DFT results

Task: estimate the DFT-PBEsol result for La3Y (space group Pm-3m).
Answer: computed E_g 0.00 eV
In the lab, La0.75Y0.25 (alloy, dhcp, P63/mmc) shows a band gap of 0 eV (a metal, no gap).

Q: What does DFT-HSE06 give for WIn₆O₁₂ (space group R3̄, #148) (-2.4% axial strain in the [0001] direction)?
A: The computed E_g is 3.80 eV.

Q: What does DD-RSH-CAM give for CdZn5S4Se2 (space group P3m1)?
A: The computed E_g is 3.11 eV.

Q: What does DFT-r2SCAN give for Zr3Sc3Ru2Pd4 (space group I4/mmm) (+1.6% biaxial strain in the (110) plane, other dimensions held)?
A: The computed E_g is 0.00 eV.

Task: estimate the DFT-PBEsol result for PdS (space group P4₂/mmc, #131).
Answer: computed E_g 0.00 eV
As measured, PdS (P42/m) has a band gap of 1.6 eV.

Q: What does PBEsol+SOC give for GaMn₂Ge (space group Fm3̄m, #225)?
A: The computed E_g is 0.00 eV.

Task: estimate the DFT-PBEsol result for SnLi₂MgTe₄ (space group I4̄, #82) (external pressure of 3 GPa).
Answer: computed E_g 1.05 eV

Q: What does DFT-HSE06 give for Mn₄Ce₄SiGe₃ (space group I4mm, #107) (external pressure of 10 GPa)?
A: The computed E_g is 0.00 eV.

Task: estimate the DFT-HSE06 result for Mg2Si (space group Fm-3m) (+1.2% uniaxial strain along [001]).
Answer: computed E_g 0.53 eV
Measurements on unstrained Mg2Si (cubic, Fm-3m) find a band gap of 0.77 eV.

Task: estimate the GAM result for ScAgSSe (space group R3m).
Answer: computed E_g 1.29 eV

Q: What does PBEsol+D3 give for SnMg₂SiP₄ (space group I4̄, #82)?
A: The computed E_g is 1.62 eV.

Q: What does DFT-HSE06 give for B₂CSe (space group I4̄2d, #122)?
A: The computed E_g is 1.59 eV.